At the r²SCAN+SOC level, a neutral B-on-C antisite (BC) (site 2 of 2) in LaYBC₂ (space group I4mm) (simulation box of 25 atoms) shows a density of states within about 0.4 eV of the Fermi energy of 0.271 states/eV per atom.
At the HSE12 level, V₅Mo₄Rh(110) surface (space group P4/mmm) (8.6 Å thick layer) shows a density of states within about 0.2 eV of the Fermi energy of 0.534 states/eV per atom.
According to DFT (PBEsol), a neutral Sr-on-Al antisite (SrAl) (site 1 of 3) in SrZn₂Al₆ (space group P4/mmm) (simulation box of 36 atoms) has a density of states within about 0.4 eV of the Fermi energy of 0.420 states/eV per atom.
At the r2SCAN meta-GGA level, WRh₂Cu(100) surface (space group I4/mmm) (7.7 Å thick layer) shows an electron work function of 4.8 eV.
At the HSE06 hybrid DFT level, PtNiCu₂Al₆(010) surface (space group Cm) (8.3 Å thick layer) (remark: doubtful: it includes the strain energy of another functional's geometry) shows a surface energy γ of 1.4 J/m2.
At the r2SCAN meta-GGA level, a (010) film of Fe2Zr3Si4 (about 8 Å thick (on the ordered crystal's own axes), with Cu for the outermost Fe) shows a density of states within about 0.2 eV of the Fermi energy of 0.460 states/eV per atom.
According to DFT (PBEsol), the (11-20) surface of WC-type ZrSe (space group P-6m2) (15.9 Å film) has a density of states within about 0.2 eV of the Fermi energy of 0.624 states/eV per atom.
According to r2SCAN meta-GGA, an atomically thin sheet of Ta₂WMo₂S₁₀ (space group Cm) (number of layers: 1) (remark: doubtful: it includes the strain energy of another functional's geometry) has a formation energy of -1.1 eV per atom.
According to r²SCAN-L, a K substitutional on Ca (KCa) in Ba₂CaTaO₆ (space group C2/m) (1/4 substitution) (remark: doubtful: it includes the strain energy of another functional's geometry) has a ΔE_sub of 6.1 eV.
According to r2SCAN meta-GGA, Cu4InSn2Bi (space group Pmm2) has a theoretical density of 8.813 g/cm3, a ⟨dNN⟩ of 2.609 Å, a cell parameter a of 4.198 Å, a unit-cell parameter b of 5.053 Å, a c-axis length of 7.243 Å and an average nearest-neighbor distance around Sn (CN = 6) of 2.692 Å.
At the DFT (PBEsol) level, Fe₅Ni(010) surface (space group C2/m) (3.6 Å thick layer) (remark: not the ground state) shows an electron work function of 4.1 eV.
According to DFT (PBEsol), a Ni substitutional on Cu (NiCu) (site 3 of 3) in Ti₃Cu₄Al (space group Pmm2) (1/16 substitution) has a ΔE_sub of -0.4 eV.
According to DFT (PBEsol), the (100) surface of RbNaSe (space group P4/nmm) (12.0 Å film) has a theoretical Eg^dir of 1.733 eV.
According to DFT-LDA, CaLaRh₂Sn₄ (space group P-1) has a density of states within about 0.4 eV of the Fermi energy of 0.445 states/eV per atom.
According to DFT (PBEsol), SrCa6 (space group R-3) has a cell parameter a of 16.36 Å, a c-axis length of 3.785 Å, a theoretical density of 1.864 g/cm3, a ⟨dNN⟩ of 3.741 Å and an average nearest-neighbor distance around Sr (CN = 8) of 3.834 Å.
According to r²SCAN+SOC, Zr₂V₃Ir(10-10) surface (space group P6₃/mmc) (13.3 Å thick layer) has a density of states within about 0.2 eV of the Fermi energy of 1.114 states/eV per atom.